[DFT (LDA)] CoW (Pm3̄m) (remark: not the ground state): calculated VBM–CBM gap = 0.00 eV
[hybrid DFT (HSE06)] MgYScPt₂ (I4̄m2), +1.5% biaxial strain in the (001) plane, other dimensions held: calculated VBM–CBM gap = 0.00 eV
[hybrid DFT (HSE06)] lithium borofluoride (Cmcm): calculated VBM–CBM gap = 10.82 eV
[r2SCAN0] KLi₂AsBr₆ (R3̄): calculated VBM–CBM gap = 4.81 eV